DFT results

HSE06 predicts that beta-SrGeP2O8 (+1.2% biaxial strain in the (001) plane) has a calculated Eg^dir of 6.498 eV and a median energy of optical transitions of 14.41 eV.
LDA gives GaCuPd2 (P4/mmm) (+1.6% biaxial strain in the (001) plane, other dimensions held) an electronic density of states near the Fermi level (within about 0.2 eV) of 0.194 states/eV per atom and an avg. Fermi velocity vF of 5.963 10⁵ m/s.
r2SCANh predicts that Lu4AgLi3S8 (P-3m1) has an onset of the high-absorption region (α ≥ 10/μm) of 3.491 eV, an optical reflectivity at a wavelength of 589 nm of 19.48 %, a refractive index n (λ = 589 nm) of 2.580, an imaginary part of the refractive index at 589 nm of 0.000, a refractive index n (λ = 193 nm) of 2.659 and an imaginary part of the refractive index at 193 nm of 0.987.
rSCAN predicts that AlGa3Se3S (P3m1) (-1.5% biaxial strain in the (0001) plane) has a calculated Eg^dir of 2.154 eV.
PET-OMat-S+D3(BJ) (machine-learned potential) gives C15H10O2 (P-1) (at 1 GPa) a minimum optical phonon frequency ω_min at the Γ point (imaginary modes negative) of 50.51 cm⁻¹.
DD-r2SCANH gives KAlO2 (P63/mmc) a calculated electronic band gap of 8.03 eV.
MS-PBEl gives Ag2GeTe3 (Cmc21) (-1.5% biaxial strain in the (100) plane) (remark: doubtful: the gap is so narrow that the bands may be crossed or inverted) a calculated electronic band gap of 0.12 eV. Experimentally, unstrained Ag2GeTe3 (phase not stated) has a band gap of 0.25 eV (electrical).
PET-MAD-S 1.6 (machine-learned potential) gives PtRaCl6 (R-3m) (+0.75% biaxial strain in the (0001) plane) a strain energy Es of 0.268 meV/atom and an average in-plane stress (tensile positive) of 0.208 GPa.